CuBe2AlS4 (space group Pc) was studied in DFT (r2SCAN), where its ΔH_f equals -1.07 eV/atom.
Within r2SCAN+rVV10, a (010)-oriented surface of Ba2MgO3 (space group C2/c, #15) is found to have an ionization potential (semilocal DFT) of 3.17 eV and an electron affinity (semilocal DFT) of -0.88 eV.
Within r2SCAN+rVV10, O3SSi2 (space group C2/m, #12) is found to have a mean atomic volume of 20.9 Å3/atom.
A (110)-oriented surface of Ba2O5Sc2 (space group Cmmm, #65) was studied in DFT (r2SCAN), where its surface energy σ equals 0.90 J m⁻².